At the r2SCAN0 level, Sr₃CaO₄ in Pm3̄m, cubic shows a net magnetic moment μ of 0.0 μB/atom.
At the r2SCAN+U level, Tl2MoF5 in Pnma shows a net magnetic moment μ of 0.0 μB/atom.
At the HSE level, Ag₂CdSiSe₄ in Pmn2₁, orthorhombic shows a net magnetic moment μ of 0.0 μB/atom.
According to r²SCAN, half-Heusler TiPtGe in F-43m has a net magnetic moment μ of 0.0 μB/atom.
At the r²SCAN level, Ti₇WAl₂₄ in P4/mmm, tetragonal shows a net magnetic moment μ of 0.0 μB/atom.
At the HSE level, elpasolite Cs₂LiLuCl₆ shows a net magnetic moment μ of 0.0 μB/atom.
At the r2SCAN+rVV10 level, Bi₅CuS₈ in C2/m, monoclinic shows a net magnetic moment μ of 0.0 μB/atom.
At the GGA-PBEsol level, Nd₄MgIr in F4̄3m, cubic (remark: 4f moments left out) shows a net magnetic moment μ of 0.0 μB/atom.